Calculated properties

amorphous InGaZnO_x (In/Ga/Zn molar ratio 5/1/3), Zn atom (neighbours O at 1.94, 1.94 and 1.98 Å; H at 1.62 Å; nearest metal Zn at 2.85 Å; 1.62 Å from the defect) at an O vacancy holding one H (charge -1; as H on metal; the missing O was bonded to 2 In and 2 Zn; nearest metals In at 1.7 Å, In at 2.0 Å, Zn at 2.3 Å, Zn at 2.9 Å and Ga at 3.6 Å) by r2SCAN meta-GGA (remark: such values missed their lab check; a learned potential made the glass; it may ionize in a larger cell; metals trap two of the electrons, and in HSE06 such forms are almost never as stable as charge +1) => quadrupole coupling C_Q of ⁶⁷Zn 20.8 MHz, field-gradient asymmetry η 0.78
cuprite (Cu2O), Cl_O-Cl_O complex, ground-state structure at each charge state q by r2SCAN meta-GGA (remark: not checked against measurements) => relaxation volume (charge -1, Fermi level at the valence band top) -9.7 Å³, relaxation volume (charge -1, Fermi level at the conduction band bottom) -12.6 Å³